{"formula": "V2CO", "sg": "P63/mmc", "case": "+3.6% shear strain between [0001] and [1-100]", "xc": "r²SCAN", "average nearest-neighbor distance [Å]": 2.025, "shortest center-to-vertex distance in the V coordination polyhedron [Å]": 1.985, "maximum first-shell bond length around vanadium [Å]": 2.277}
{"formula": "Mn3N2", "sg": "I4/mmm", "case": "+3% uniaxial strain along [001], other dimensions held", "xc": "GGA-PBEsol", "remark": "not the ground state", "average nearest-neighbor distance [Å]": 1.940, "shortest center-to-vertex distance in the Mn coordination polyhedron [Å]": 1.900, "maximum first-shell bond length around manganese [Å]": 2.006}
{"formula": "CoNi4Ru2Al4", "sg": "P3m1", "case": "+0.75% shear strain between [11-20] and [1-100]", "xc": "GGA-PBEsol", "average nearest-neighbor distance [Å]": 2.407, "shortest center-to-vertex distance in the Ni coordination polyhedron [Å]": 2.418, "maximum first-shell bond length around nickel [Å]": 2.888}
{"formula": "Fe₂Ir₄Pt₃", "sg": "C2/m", "case": "in the Fe₂Ir₄Ni₃ lattice", "xc": "GGA-PBEsol", "average nearest-neighbor distance [Å]": 2.543, "average distance from the Pt site to its 12 nearest neighbors [Å]": 2.590}